crystal, space group, case, method, remark, result
BeTe, F-43m, "+1.6% biaxial strain in the (111) plane, other dimensions held", LDA+SOC, -, effective mass of electrons 0.36 m_0
monoclinic Zn6S5Te, "C2, #5", -, HSE06@PBE, -, theoretical min. direct gap 2.679 eV
orthorhombic Ba2Lu2S5, "Ima2, #46", -, SevenNet-0 (machine-learned potential), -, E_f -2.06 eV/atom
Pt6Ni5Si, Cmmm, -, DFT-r2SCAN, -, N(E) within ~0.4 eV of EF 0.928 states/eV per atom; spin polarization near EF -59.21 %; largest local spin magnetic moment μ_spin 0.932 μ_B
tetragonal MgTaAu6, "P4/mmm, #123", biaxially strained by +2.4% in the (100) plane, PET-MAD-S 1.6 (machine-learned potential), -, cell volume per atom 17.9 Å³/atom
CsCl-type LaIn, -, -, MACE-MPA-0 (machine-learned potential), -, cell volume per atom 30.9 Å³/atom
orthorhombic InGa5P6, "Pmm2, #25", [100]–[010] shear strain: +2.25%, DFT-PBEsol, -, avg. NN distance rNN 2.367 Å; minimum first-shell coordination distance d_min of In 2.497 Å; largest In–ligand distance in the first coordination shell 2.521 Å
tetragonal VPt2Ge, "I4/mmm, #139", -, LDA (VWN), not the ground state, net magnetization 0.26 μB per atom
trigonal MgMnBr6, "P312, #149", -, DFT-PBEsol, doubtful, direction-averaged hole mass mh (harmonic mean) 0.582 m_0
tetragonal Pd5Co2Sn, "I4/mmm, #139", -, DFT-PBEsol, -, incompressibility 191 GPa
tetragonal Sc2Ag2Cu2MgIn, "P-4m2, #115", -, PET-MAD-S 1.6 (machine-learned potential), -, VRH shear modulus G 30.32 GPa; VRH Young's modulus 81.26 GPa; elastic tensor component C11 140.4 GPa; elastic tensor component C12 38.59 GPa; elastic tensor component C13 75.24 GPa; elastic tensor component C33 103.0 GPa
rhombohedral MgZnPbCrO6, "R3, #146", -, B1WC, -, theoretical energy band gap 1.47 eV
rhombohedral CB4Cl6O, "R3m, #160", under an applied pressure of 1.5 GPa, MS-B86bl, -, theoretical min. direct gap 4.482 eV
monoclinic NiPd5, "C2/m, #12", -, DFT-PBEsol, -, cell volume per atom 14.0 Å³/atom
trigonal Mg2Hg6S5Se3, "P3m1, #156", biaxially strained by -2.4% in the (11-20) plane, DFT-PBEsol, -, total energy per atom referenced to zero strain 6.174 meV per atom; average of the two in-plane principal stresses (tension taken as positive) -1.538 GPa
scheelite-type SrMoO4, I41/a, at 8 GPa, DFT-HSE06, -, relative volume variation -8.957 %